Calculated properties

We ran r2SCAN+rVV10 on a surface O atom (bonded to 3 Mo, and to Si of the adsorbate; 0.3 Å above the adsorbate-free surface's top heavy atom) beside reacted SiCl4 (split into Cl3Si (on O) and Cl (on Mo)) on O-covered Mo(110) (0.50 ML, threefold sites, 2×1) (coverage 0.89 × 10¹⁴ cm⁻²) (remark: other products may be lower) and found that its shortest O–Mo bond is 2.17 Å, its largest bonded O–Mo distance is 2.27 Å and its O(surface)-Si(adsorbate) bond distance is 1.64 Å.